Simulation summary

Crystal  System  Method  E_vac − E_VBM [eV]
perovskite SnCdO3  (001)-oriented surface, 11.0 Å film  r²SCAN  6.84